Calculated properties

With WC, we obtain for the (100) face of tetragonal Rh1 Sn1 Sr1 (P4/nmm, no. 129) (11.2 Å film) (remark: doubtful: it includes the strain energy of another functional's geometry) a surface energy of 0.81 J/m2. With PET-OMat-S (machine-learned potential), we obtain for the (101) face of tetragonal Au1 Pt1 (P4/nmm, no. 129) (10.6 Å film) a surface energy of 1.20 J/m2. Calculations on the (110) face of tetragonal C1 N2 Nb1 Ti2 (I4mm, no. 107) (4.3 Å film) with WC (remark: doubtful: it includes the strain energy of another functional's geometry) yield a surface energy of 1.75 J/m2. Calculations on the (110) face of cubic barium calcium tungsten oxide (11.8 Å film) with r2SCAN meta-GGA yield a surface energy of 1.07 J/m2. Calculations on the (001) face of orthorhombic Au1 Sb1 Sn1 (Pbca, no. 61) (6.6 Å film) with PET-OMAD-S (machine-learned potential) yield a surface energy of 0.39 J/m2. With PET-OMAD-S (machine-learned potential), we obtain for the (110) face of tetragonal Mo1 Pd1 V2 (P4/mmm, no. 123) (10.8 Å film) a surface energy of 2.28 J/m2. Calculations on the (110) face of monoclinic I5 In2 Tl3 (C2/m, no. 12) (9.2 Å film) with HSE06 hybrid DFT yield a surface energy of 0.11 J/m2. Calculations on the (010) face of orthorhombic Ge2 Pd2 Pt1 (Cmc2_1, no. 36) (6.8 Å film) with HSE06 hybrid DFT (remark: doubtful: it includes the strain energy of another functional's geometry) yield a surface energy of 0.95 J/m2.